RhNiMo (Imm2) was studied in DFT-r2SCAN, where its elastic constant C11 equals 466 GPa, its elastic constant C12 equals 220 GPa, its elastic constant C13 equals 120 GPa, its elastic constant C22 equals 363 GPa, its elastic constant C23 equals 234 GPa and its elastic constant C33 equals 481 GPa.
C12H28N6NiO6 (P-1) was studied in r2SCAN+rVV10, where its elastic constant C45 equals -0.6 GPa, its elastic constant C46 equals -0.1 GPa and its elastic constant C56 equals 0.4 GPa.
Within DFT-r2SCAN, Ag2SiP2 (I-42d) is found to have an elastic constant C11 of 165 GPa, an elastic constant C12 of 45.2 GPa, an elastic constant C13 of 71.8 GPa, an elastic constant C33 of 142 GPa, an elastic constant C44 of 46.2 GPa and an elastic constant C66 of 26.6 GPa.
Within DFT-r2SCAN, Ca4IrAu (C2/c) is found to have an elastic constant C11 of 70.4 GPa, an elastic constant C12 of 15.7 GPa, an elastic constant C13 of 22.7 GPa, an elastic constant C22 of 66.6 GPa, an elastic constant C23 of 25.5 GPa and an elastic constant C33 of 73.7 GPa.
AlCuPdZr (F-43m) was studied in DFT-r2SCAN, where its elastic constant C11 equals 184 GPa, its elastic constant C12 equals 135 GPa and its elastic constant C44 equals 54.6 GPa.
Sr3La3MgTe8 (R-3m) was studied in r2SCAN+rVV10, where its elastic constant C11 equals 69.7 GPa, its elastic constant C12 equals 23.1 GPa, its elastic constant C13 equals 30.9 GPa, its elastic constant C33 equals 57.2 GPa, its elastic constant C44 equals 32.3 GPa and its elastic constant C14 equals -13.8 GPa.
Ag2GeTe2Se (Cmc21) was studied in r2SCAN+rVV10, where its elastic constant C11 equals 63.8 GPa, its elastic constant C12 equals 41.9 GPa, its elastic constant C13 equals 36.6 GPa, its elastic constant C22 equals 68.0 GPa, its elastic constant C23 equals 34.5 GPa and its elastic constant C33 equals 75.5 GPa.
cesium tetrachloroaurate (CsAuCl4) (C2/c) was studied in r2SCAN+rVV10, where its elastic constant C11 equals 30.2 GPa, its elastic constant C12 equals 10.4 GPa, its elastic constant C13 equals 15.4 GPa, its elastic constant C22 equals 20.6 GPa, its elastic constant C23 equals 9.3 GPa and its elastic constant C33 equals 14.6 GPa.
Within r2SCAN+U, Mo2ScBa3O9 (Cm) is found to have an elastic constant C44 of 96.9 GPa, an elastic constant C55 of 98.4 GPa, an elastic constant C66 of 93.0 GPa, an elastic constant C15 of -2.4 GPa, an elastic constant C25 of 4.1 GPa and an elastic constant C35 of 5.0 GPa.
MgMn2F6 (P42/mnm) was studied in r2SCAN+U, where its elastic constant C11 equals 117 GPa, its elastic constant C12 equals 90.9 GPa, its elastic constant C13 equals 73.8 GPa, its elastic constant C33 equals 179 GPa, its elastic constant C44 equals 34.0 GPa and its elastic constant C66 equals 80.8 GPa.
Within DFT-r2SCAN, K3NS2O6·H2O (P-1) is found to have an elastic constant C44 of 17.6 GPa, an elastic constant C55 of 11.6 GPa, an elastic constant C66 of 12.5 GPa, an elastic constant C14 of 3.4 GPa, an elastic constant C15 of -0.2 GPa and an elastic constant C16 of 3.1 GPa.
AlIr4Mn3 (Pmmm) was studied in DFT-r2SCAN, where its elastic constant C11 equals 349 GPa, its elastic constant C12 equals 183 GPa, its elastic constant C13 equals 181 GPa, its elastic constant C22 equals 410 GPa, its elastic constant C23 equals 111 GPa and its elastic constant C33 equals 404 GPa.
Nb2TaS6 (C2/m) was studied in r2SCAN+rVV10, where its elastic constant C44 equals 40.7 GPa, its elastic constant C55 equals 46.5 GPa, its elastic constant C66 equals 30.5 GPa, its elastic constant C15 equals 19.8 GPa, its elastic constant C25 equals 9.5 GPa and its elastic constant C35 equals 36.1 GPa.
Within DFT-r2SCAN, MoLiS2 (P-1) is found to have an elastic constant C44 of 73.1 GPa, an elastic constant C55 of 38.7 GPa, an elastic constant C66 of 48.3 GPa, an elastic constant C14 of -0.3 GPa, an elastic constant C15 of 3.8 GPa and an elastic constant C16 of 0.5 GPa.
PtRhMoTa (Pmmm) was studied in DFT-r2SCAN, where its elastic constant C44 equals 178 GPa, its elastic constant C55 equals 181 GPa and its elastic constant C66 equals 228 GPa.
Ga4IrNiSc2 (Amm2) was studied in DFT-r2SCAN, where its elastic constant C44 equals 37.4 GPa, its elastic constant C55 equals 73.5 GPa and its elastic constant C66 equals 96.5 GPa.
Within DFT-r2SCAN, LuFe6Ga6 (Immm) is found to have an elastic constant C44 of 50.5 GPa, an elastic constant C55 of 78.9 GPa and an elastic constant C66 of 56.3 GPa.
Within DFT-r2SCAN, Rh3TaLa2As4 (P-4m2) is found to have an elastic constant C11 of 194 GPa, an elastic constant C12 of 98.4 GPa, an elastic constant C13 of 110 GPa, an elastic constant C33 of 192 GPa, an elastic constant C44 of 38.0 GPa and an elastic constant C66 of 31.3 GPa.
V4AgO10 (P1) was studied in r2SCAN+U, where its elastic constant C11 equals 171 GPa, its elastic constant C12 equals 106 GPa, its elastic constant C13 equals 43.4 GPa, its elastic constant C22 equals 248 GPa, its elastic constant C23 equals 49.8 GPa and its elastic constant C33 equals 69.0 GPa.
Within r2SCAN+rVV10, C5H5AgO4 (C2/c) is found to have an elastic constant C46 of -4.9 GPa.
Within DFT-r2SCAN, SnCuMg3 (Pmma) is found to have an elastic constant C11 of 84.2 GPa, an elastic constant C12 of 29.8 GPa, an elastic constant C13 of 30.1 GPa, an elastic constant C22 of 107 GPa, an elastic constant C23 of 36.5 GPa and an elastic constant C33 of 78.0 GPa.
Bi2NiLa4 (I4/mmm) was studied in r2SCAN+rVV10, where its elastic constant C11 equals 79.6 GPa, its elastic constant C12 equals 25.7 GPa, its elastic constant C13 equals 34.3 GPa, its elastic constant C33 equals 104 GPa, its elastic constant C44 equals 18.2 GPa and its elastic constant C66 equals 26.0 GPa.
Cs2W3O12Te (P63) was studied in DFT-r2SCAN, where its elastic constant C11 equals 157 GPa, its elastic constant C12 equals 63.9 GPa, its elastic constant C13 equals 29.6 GPa, its elastic constant C33 equals 49.7 GPa and its elastic constant C44 equals 19.2 GPa.
Within DFT-r2SCAN, ZrCrGe (Pnma) is found to have an elastic constant C44 of 91.8 GPa, an elastic constant C55 of 74.8 GPa and an elastic constant C66 of 112 GPa.
Within DFT-r2SCAN, Co2SrGe2 (I4/mmm) is found to have an elastic constant C11 of 163 GPa, an elastic constant C12 of 20.6 GPa, an elastic constant C13 of 47.9 GPa, an elastic constant C33 of 90.1 GPa, an elastic constant C44 of 62.5 GPa and an elastic constant C66 of 53.3 GPa.
Zn2Au3Sc (P-3m1) was studied in DFT-r2SCAN, where its elastic constant C11 equals 176 GPa, its elastic constant C12 equals 112 GPa, its elastic constant C13 equals 95.6 GPa, its elastic constant C33 equals 134 GPa, its elastic constant C44 equals 16.3 GPa and its elastic constant C14 equals 11.7 GPa.
C11H10Cu2I2N2S (P-1) was studied in r2SCAN+rVV10, where its elastic constant C24 equals -4.4 GPa, its elastic constant C25 equals -1.3 GPa, its elastic constant C26 equals 1.3 GPa, its elastic constant C34 equals -1.0 GPa, its elastic constant C35 equals 1.2 GPa and its elastic constant C36 equals 1.4 GPa.
shandite-type Tl2Pd3S2 was studied in DFT-r2SCAN, where its elastic constant C11 equals 82.5 GPa, its elastic constant C12 equals 58.5 GPa, its elastic constant C13 equals 42.7 GPa, its elastic constant C33 equals 94.7 GPa, its elastic constant C44 equals 20.1 GPa and its elastic constant C14 equals -2.8 GPa.
Within DFT-r2SCAN, PbPdSiP4O14 (P21/m) is found to have an elastic constant C11 of 110 GPa, an elastic constant C12 of 21.9 GPa, an elastic constant C13 of 19.8 GPa, an elastic constant C22 of 140 GPa, an elastic constant C23 of 58.7 GPa and an elastic constant C33 of 194 GPa.
lithium thiogallate (LiGaS2) (Pna21) was studied in DFT-r2SCAN, where its elastic constant C11 equals 84.2 GPa, its elastic constant C12 equals 37.2 GPa, its elastic constant C13 equals 25.0 GPa, its elastic constant C22 equals 70.2 GPa, its elastic constant C23 equals 27.7 GPa and its elastic constant C33 equals 92.2 GPa.
Li2CrO4·2H2O (P212121) was studied in DFT-r2SCAN, where its elastic constant C44 equals 21.7 GPa, its elastic constant C55 equals 12.4 GPa and its elastic constant C66 equals 20.1 GPa.
Rh3ZrY2 (P-3m1) was studied in DFT-r2SCAN, where its elastic constant C11 equals 186 GPa, its elastic constant C12 equals 115 GPa, its elastic constant C13 equals 106 GPa, its elastic constant C33 equals 166 GPa, its elastic constant C44 equals 31.6 GPa and its elastic constant C14 equals 7.2 GPa.